First-principles data

monolayer NbOCl2 (NbOI2 type), at -2% strain along the halogen-bridged axis with the other axis held, relaxed from a polar start
functional: r2SCAN+rVV10
remark: not checked against measurements
length of the shortest Nb–O bond at the 6-coordinated Nb site: 1.82 Å
longest Nb-O distance for 6-coordinate Nb: 2.05 Å
length of the shortest Nb–Cl bond at the 6-coordinated Nb site: 2.44 Å
longest Nb-Cl distance for 6-coordinate Nb: 2.51 Å